Simulation summary

When SrAg6Si2 (space group #123) (on the lattice of CaAg6Si2) is calculated with PET-OMAD-S (machine-learned potential), the elastic constant C44 is 56.38 GPa, the Poisson's ratio (Hill average) is 0.342, the longitudinal speed of sound in a polycrystal is 4.300 km/s, the transverse speed of sound in a polycrystal is 2.106 km/s and the elastic Debye temperature is 270.2 K.